{"formula": "ScZrCSe", "sg": "P6₃mc", "xc": "r²SCAN", "second-order elastic constant C11 [GPa]": 272, "second-order elastic constant C12 [GPa]": 74.2, "second-order elastic constant C13 [GPa]": 73.8, "second-order elastic constant C33 [GPa]": 278, "second-order elastic constant C44 [GPa]": 107}
{"formula": "CaCuTeO₅", "sg": "C2/c", "xc": "r2SCAN+U", "mean Cu spin magnetic moment including the spin polarization it induces [μB]": 1}
{"formula": "Zr₃RhIr₂Ga₃", "sg": "P6̄2m", "xc": "r²SCAN", "real part of the dielectric function at 633 nm": 17, "absorptive part ε_2 of the complex permittivity for 633 nm light": 19}
{"formula": "K₂Np₂VS₆", "sg": "C2/m", "xc": "r2SCAN+rVV10", "J_s [T]": 0.36}